r2SCAN+rVV10 gives GaAl4Sb5 (Imm2) a lattice thermal conductivity along the a axis at room temperature from the Boltzmann transport equation with r2SCAN of 41.49 W/(m·K), a lattice thermal conductivity along the b axis at room temperature (BTE, r2SCAN) of 32.52 W/(m·K), a c-axis κ_lat at room temperature from first-principles Boltzmann transport (r²SCAN) of 36.70 W/(m·K), a phonon MFP at 50% of cumulative κ_L at room temperature from the Boltzmann transport equation with r2SCAN of 735.6 nm, an isotopically pure average lattice thermal conductivity at room temperature (r2SCAN, BTE) of 37.61 W/(m·K) and a 4-phonon to total scattering rate ratio for heat-carrying modes (phonon BTE, r2SCAN, 300 K) of 16.6 %.
r2SCAN+rVV10 predicts that K2(NO3)(N3) (Amm2, no. 38) has a crystal density of 2.11 g/cm3, an E_hull (compound itself excluded from the hull) of 140 meV atom⁻¹ and an E_coh of 3.94 eV/atom.
r²SCAN gives NaAg3Sc4S8 (R3m, no. 160) a crystal density of 3.93 g/cm3, an E_hull (compound itself excluded from the hull) of 4 meV atom⁻¹ and an E_coh of 4.66 eV/atom.
r²SCAN gives Mg2Zr4Pt4Sn5 (R3m, no. 160) a crystal density of 8.84 g/cm3, an E_hull (compound itself excluded from the hull) of 90 meV atom⁻¹ and an E_coh of 5.23 eV/atom.